{"compound": "monoclinic Cs₂SrSn₂Se₄", "space_group": "No. 12", "method": "r2SCAN meta-GGA", "computed band gap [eV]": 1.00}
{"compound": "(100)-oriented tetragonal Mg₂Ru₂P surface", "space_group": "No. 127", "system": "thickness t = 12.0 Å", "method": "HSEsol", "remark": "doubtful: it includes the strain energy of another functional's geometry", "specific surface energy [J m-2]": 2.08}